Computed values

| compound | space group | case | method | result |
|---|---|---|---|---|
| VZr2TiN4 | Cmmm | on the lattice of HfZr2TiN4 | DFT (LDA) | DOS within ~0.2 eV of EF 0.499 states/eV per atom; DOS spin polarization near EF -4.71 %; largest local spin magnetic moment μ_spin 1.064 Bohr magnetons |
| Sc2PdRh intermetallic | P4/mmm | - | vdW-DF-cx | DOS within ~0.2 eV of EF 0.561 states/eV per atom; ⟨vF⟩ 5.249 10⁵ m/s |
| Zr3Pt2PdZn3 intermetallic | P-62m | - | hybrid DFT (HSE06) | DOS within ~0.2 eV of EF 0.518 states/eV per atom |
| Nb2Os intermetallic | P-3m1 | - | DFT (r2SCAN) | DOS within ~0.2 eV of EF 0.391 states/eV per atom |
| titanium tantalum nitride Ti3TaN | Pm-3m | same cell size and shape as Hf3TaN | DFT (PBEsol) | DOS within ~0.2 eV of EF 0.702 states/eV per atom |
| CsCl-type VRu | - | (110) biaxial strain, ε = +3% | DFT (PBEsol) | DOS within ~0.2 eV of EF 1.759 states/eV per atom; ⟨vF⟩ 2.812 10⁵ m/s; strain energy Es 27.48 meV atom⁻¹; average in-plane stress (tensile positive) 10.26 GPa |
| Ta2PtPd intermetallic | Cmmm | - | TM | DOS within ~0.2 eV of EF 0.645 states/eV per atom; ⟨vF⟩ 5.394 10⁵ m/s |
| Ta4GaC2As | P-6m2 | - | hybrid DFT (HSE06) | DOS within ~0.2 eV of EF 0.255 states/eV per atom |
| MgIrGa | I4mm | +2% biaxial strain in the (001) plane | BLYP | DOS within ~0.2 eV of EF 0.541 states/eV per atom; ⟨vF⟩ 3.676 10⁵ m/s; strain energy Es 5.376 meV atom⁻¹; average in-plane stress (tensile positive) 2.277 GPa |
| TaPt2Ag | P4/mmm | - | DFT (r2SCAN) | DOS within ~0.2 eV of EF 0.588 states/eV per atom; ⟨vF⟩ 4.397 10⁵ m/s; direction-averaged Drude plasma frequency 4.680 eV; basal-plane Drude plasma energy ħω_p 4.757 eV; intraband plasma energy for polarisation parallel to the c axis 4.522 eV; direction-averaged resistivity scaling figure of merit (ρ0λ) 11.56 10⁻¹⁶ Ω m² |
| HfMg intermetallic | P4/nmm | - | AM05 | DOS within ~0.2 eV of EF 0.496 states/eV per atom; ⟨vF⟩ 4.368 10⁵ m/s |
| rhenium rhodium cobalt silicide ReRhCoSi | F-43m | same cell size and shape as MnRhCoSi | HISS | DOS within ~0.2 eV of EF 0.198 states/eV per atom; DOS spin polarization near EF 88.39 %; largest local spin magnetic moment μ_spin 2.084 Bohr magnetons |